DFT results

ordered Ga0.4Al0.6Sb (space group No. 5), (100) surface plane, 4.8 Å film
functional: PBEsol
remark: doubtful
vacuum work function: 4.53 eV

ordered PbHf0.5Ti0.5O3 (space group No. 87)
functional: LDA
ΔEf: -2.80 eV/atom